We ran r2SCAN+rVV10 on a Pca2_1 ZrO₂ (001) slab in vacuum (2 cation layers) (polar axis: c, cell area: 27 Å², H₂O uptake: 2 per face per cell, face labels: as-cut polarization) (remark: not checked against measurements; the film left that phase as it relaxed, and what it became depends on the search) and found that its mean M–(μ_3-O) bond distance on the face with negative bound charge is 2.10 Å, its Bader charge averaged over O atoms bound to 3 cations on the face with negative polarization charge is -1.31 e, its d_avg(OH–cation) for 2-fold coordination at the negative polar surface is 2.21 Å and its ⟨q_Bader⟩ for OH coordinated by 2 cations on the negative polar face is -0.70 e.
When a Pca2_1 HfO₂ (011) slab in vacuum (8 cation layers) (polar axis ∥ c, bare, relaxed in-plane cell, as-cut areas, +/− faces defined by as-cut P) is calculated with r2SCAN+rVV10 (remark: not checked against measurements; the film left that phase as it relaxed, and what it became depends on the search), the mean M–(μ_3-O) bond distance on the face with negative bound charge is 2.12 Å and the Bader charge averaged over O atoms bound to 3 cations on the face with negative polarization charge is -1.31 e.
We ran r2SCAN+rVV10 on a Pca2_1 Hf₀.₅Zr₀.₅O₂ (111) slab in vacuum (5 cation layers) (polar c axis, alternating Hf/Zr planes, 2 × (F⁻ added to the positive face, O → F on the negative face) per 45 Å² surface cell) (remark: not checked against measurements; it may have no barrier to the lower form; only metastable) and found that its mean M–(μ_3-O) bond distance on the face with negative bound charge is 2.15 Å, its Bader charge averaged over O atoms bound to 3 cations on the face with negative polarization charge is -1.33 e, its mean M–(μ_4-O) bond distance on the face with negative bound charge is 2.18 Å and its Bader charge averaged over O atoms bound to 4 cations on the face with negative polarization charge is -1.33 e.
We ran r2SCAN+rVV10 on an unsupported (111) thin film of fluorite-structured CeO₂ (Fm-3m) with 2 cation layers (before adsorption) (remark: not checked against measurements) and found that its average metal–oxygen bond distance for surface O bonded to 3 cations is 2.34 Å, its avg. Bader charge of surface O (CN = 3) is -1.19 e, its average metal–oxygen bond distance for surface O bonded to 4 cations is 2.34 Å and its avg. Bader charge of surface O (CN = 4) is -1.18 e.
We ran r2SCAN+rVV10 on a freestanding (0001)-oriented α-Al₂O₃ (corundum structure, R3̄c) film 5 cation layers thick (indices defined for lattice constants 4.8, 4.8, 13.0 Å, nothing adsorbed) (remark: not checked against measurements) and found that its average metal–oxygen bond distance for surface O bonded to 3 cations is 1.79 Å and its avg. Bader charge of surface O (CN = 3) is -1.65 e.
We ran r2SCAN+rVV10 on a free-standing (100) nanosheet of β-Ga₂O₃ (C2/m) containing 6 layers of cations (indices referred to a 12.2 × 3.0 × 5.8 Å cell, in-plane lattice parameters optimized, as-cut areas used, clean surfaces) (remark: not checked against measurements) and found that its average metal–oxygen bond distance for surface O bonded to 3 cations is 1.94 Å and its avg. Bader charge of surface O (CN = 3) is -1.28 e.
When a free-standing (10-11) film of 6 cation layers cut from hexagonal (P-3m1) La2O3 (indexed on a 3.9 × 3.9 × 6.1 Å cell, bare) is calculated with r2SCAN+rVV10 (remark: not checked against measurements), the average metal–oxygen bond distance for surface O bonded to 3 cations is 2.33 Å, the avg. Bader charge of surface O (CN = 3) is -1.35 e, the average metal–oxygen bond distance for surface O bonded to 4 cations is 2.42 Å and the avg. Bader charge of surface O (CN = 4) is -1.34 e.
When a free-standing (10-10) film of 2 cation layers cut from wurtzite (P63mc) ZnO (bare) is calculated with r2SCAN+rVV10 (remark: not checked against measurements; the film left that phase as it relaxed, and what it became depends on the search), the average metal–oxygen bond distance for surface O bonded to 3 cations is 1.87 Å, the avg. Bader charge of surface O (CN = 3) is -1.22 e, the average metal–oxygen bond distance for surface O bonded to 4 cations is 1.96 Å and the avg. Bader charge of surface O (CN = 4) is -1.26 e.
When brookite TiO₂(100) (Pbca, free-standing slab, 6 cation layers) (1 O removed from each face of the 28 Å² slab cell with 2 Cl added for each one, indexed using cell edges of 9.2, 5.4 and 5.1 Å) is calculated with r2SCAN+rVV10 (remark: not checked against measurements), the average metal–oxygen bond distance for surface O bonded to 3 cations is 1.94 Å and the avg. Bader charge of surface O (CN = 3) is -1.16 e.